PBEsol+D3 predicts that the (11-20) facet of CsO3Br (space group R3m) (12.9 Å thick film) has a CBM depth below vacuum of 1.65 eV.
r2SCAN+D3(BJ) predicts that the (101) facet of BaMgAsH (space group P4/nmm) (11.9 Å thick film) has a CBM depth below vacuum of 3.04 eV.
r²SCAN predicts that the (11-20) facet of SrCoSeO6 (space group P312) (7.3 Å thick film) has a CBM depth below vacuum of 6.06 eV.
GGA-PBEsol predicts that the (001) facet of LiScSi2O6 clinopyroxene (space group C2/c) (10.1 Å thick film) has a CBM depth below vacuum of 3.04 eV.
HISS predicts that the (010) facet of ThZrTiO6 (space group Cm) (5.8 Å thick film) has a CBM depth below vacuum of 1.79 eV.
r²SCAN predicts that the (100) facet of Mg2Cd2HgTe5 (space group Imm2) (9.2 Å thick film) has a CBM depth below vacuum of 3.66 eV.
GGA-PBEsol predicts that the (110) facet of cubic boron arsenide (11.8 Å thick film) has a CBM depth below vacuum of 5.05 eV.
DFT-LDA gives a sheet of HfSn2PtSe8 (space group Cm) (2 layers thick) a CBM depth below vacuum of 5.23 eV.